Calculated properties

We ran r2SCAN on Cs2HfBrCl4I in I4mm and found that its harmonic average of the effective mass of holes over crystal directions is 1.088 mₑ, its modulus of rigidity (Hill average) is 6.32 GPa, its Hill-averaged Young's modulus is 15.99 GPa, its C11 is 21.41 GPa, its C12 is 5.96 GPa and its C13 is 8.25 GPa.

When ordered Al0.125In0.125Ga0.75Te0.5Se0.5 in P1 is calculated with TM, the harmonic average of the effective mass of holes over crystal directions is 0.337 mₑ.

We ran r2SCAN on Mg4NiO5 in C2/m (remark: doubtful) and found that its harmonic average of the effective mass of holes over crystal directions is 3.537 mₑ.

When calcium scandium silver telluride (Ca2ScAgTe4) in P2/m is calculated with r2SCAN, the harmonic average of the effective mass of holes over crystal directions is 0.418 mₑ, the modulus of rigidity (Hill average) is 23.52 GPa, the Hill-averaged Young's modulus is 60.60 GPa, the Poisson's ratio (Voigt–Reuss–Hill average) is 0.288, the longitudinal wave velocity of the polycrystalline aggregate is 3.891 km/s and the polycrystalline shear wave velocity is 2.123 km/s.